hybrid DFT (HSE06) gives the Zn_Al–Zn_Al pair in w-AlN (charge +1, spin 3/2, about Cs symmetry, nucleus: Al with 4 N at 1.87 to 1.91 Å, 1.91 Å from the atom with the most spin, mean of 2 alike, the higher in isotropic coupling's size of 2 such) a quadrupole coupling eQVzz/h of ²⁷Al of 5.42 MHz, a field-gradient asymmetry η of 0.49, a net spin on the atom (in its Voronoi cell) of -0.003 electrons, a net s spin on the atom (in its PAW sphere) of -0.003 electrons, a net p spin on the atom (in its PAW sphere) of -0.003 electrons and a net d spin on the atom (in its PAW sphere) of 0.003 electrons.